1. an isolated pair of neutral Pd and Bi atoms, lowest electronic state found, spin-unrestricted: scalar-relativistic r2SCAN expectation value of S² (0.4 Å apart) 0.76, expectation value of S² (0.45 Å apart) 0.75, expectation value of S² (0.5 Å apart) 0.75, expectation value of S² (0.6 Å apart) 1.76, expectation value of S² (0.7 Å apart) 0.76, expectation value of S² (0.8 Å apart) 0.75
2. CHCN/W(110) adsorption system: rev-vdW-DF2 shortest bond from adsorbate C to surface W 2.16 Å, shortest bond from adsorbate N to surface W 2.08 Å, C-H bond length within the adsorbate 1.10 Å, C-C bond length within the adsorbate 1.47 Å, C-N bond length within the adsorbate 1.38 Å
3. dissociative (e,2e) reaction of gas-phase FeOBr leading to neutral FeO and the Br⁺ ion: r2SCAN-D4//ωB97X-D3(BJ) (remark: not checked against measurements) thermochemical threshold energy at 0 K 15.29 eV
4. SiO2(101) (α-cristobalite, 4.9 F nm⁻²), surface Si atom (bonded to F and 3 O, and to N of the adsorbate; 1.2 Å below the adsorbate-free surface's top heavy atom) beside intact adsorbed SiMe3(NMe2), surface coverage 0.61 nm⁻²: r2SCAN ΔSCF on r2SCAN+rVV10 geometries (remark: its lab check passed, but had no case like this) core-level Si 2p3/2 binding energy (from the vacuum level of the adsorbate-free surface, calibrated to one measured line) 109.50 eV, core-level Si 2p3/2 binding-energy shift (relative to the substrate's own line) -0.28 eV, initial-state part of the Si 2p3/2 shift (relative to the substrate's own line) 0.04 eV, final-state (screening) part of the Si 2p3/2 shift (relative to the substrate's own line) -0.32 eV
5. amorphous InGaZnO4 of low density (4.75 g/cm³), O atom (bonded to 2 Ga and 1 Zn; 3.32 Å from the defect) at an O vacancy holding two H (charge 0; as two H on metals; the missing O was bonded to 2 In and 1 Zn; nearest metals In at 2.1 Å, In at 2.5 Å, Zn at 2.5 Å, Zn at 2.6 Å and Zn at 3.7 Å): DFT (r2SCAN) (remark: such values missed their lab check; a learned potential made the glass) quadrupole coupling C_Q of ¹⁷O 4.79 MHz, field-gradient asymmetry η 0.66
6. reaction Rh(CH2CHCHCH2)(Cp)* → Rh(CH2CHCCH2)(Cp)* + H* on Rh(111): harmonic transition-state theory on rev-vdW-DF2 (remark: this method missed its lab check on barriers) log10 of the forward rate constant in s⁻¹ (200 °C) 7.0, log10 of the forward rate constant in s⁻¹ (300 °C) 7.9, log10 of the forward rate constant in s⁻¹ (400 °C) 8.6, log10 of the backward rate constant in s⁻¹ (300 °C, per site at unit coverages) 1.6, log10 of the reaction probability per collision from the gas (300 °C) 0.0
7. La-doped tetragonal (P42/nmc) Hf0.5Zr0.5O2 with La on 6.25% of cation sites and compensating vacancies on 1.56% of O sites, epitaxially strained to the (001) plane of the polar phase at -2% biaxial strain, in its own lowest-energy orientation, single Hf15Zr15La2O63 SQS: DFT (LDA) (remark: the same calculation in r2SCAN+rVV10 missed its lab check) energy relative to the polar Pca21 film -0.2 meV per formula unit
8. Pca2₁ ZrO2 with 6.25% Ge on the cation sites, (111) layer biaxially strained by -1%, one Zr30Ge2O64 quasirandom cell, no configurational averaging: DFT (r2SCAN) (remark: not checked against measurements) mean static permittivity (at fixed strain) 27.2, static permittivity normal to the film (at fixed strain) 28.9, mean optical permittivity 4.97, static permittivity along the long axis a (at fixed strain) 20.4, static permittivity along b (at fixed strain) 29.1, static permittivity along the polar axis c (at fixed strain) 32.1
9. gaseous CrCl3, name: chromium trichloride: ωB97X-D3(BJ) Hirshfeld charge on the Cr atom 0.56 e, Hirshfeld charge on each Cl atom -0.19 e, Hirshfeld spin population on the Cr atom 2.94, Hirshfeld spin population on each Cl atom 0.02
10. wurtzite Al0.83Sc0.17N alloyed with In at 2.08% of the cation sites, σ = 0, single SQS configuration, Al39Sc8InN48: r2SCAN+rVV10 (remark: this method missed its lab check) electromechanical coupling kt² 11.4 %
11. HNMe2 adsorbed on Si(111), with one Cl on each top Si atom, adsorbed as the whole molecule, 0.87 per square nanometre: r2SCAN+rVV10 deformation energy of the surface 0.00 eV, deformation energy of the adsorbate 0.00 eV, interaction energy of the deformed adsorbate and surface -0.26 eV, nonlocal dispersion term of the adsorption energy -0.16 eV
12. amorphous Ga2O3, O atom (bonded to 3 Ga; 2.90 Å from the defect) at an O vacancy holding one H (charge -1; as H on metal; the missing O was bonded to 3 Ga; nearest metals Ga at 1.7 Å, Ga at 1.9 Å, Ga at 2.2 Å, Ga at 2.7 Å and Ga at 3.2 Å): DFT (r2SCAN) (remark: not checked against measurements; a learned potential made the glass; metals trap two of the electrons, and in HSE06 such forms are almost never as stable as charge +1; without the cell's charged background, about 0.2 eV higher per unit of positive charge; with the core hole its sign may differ) initial-state O 1s binding-energy shift (relative to its element's mean in the defect-free film) 0.36 eV, initial-state O 1s binding-energy shift (relative to the same atom without the defect) -0.18 eV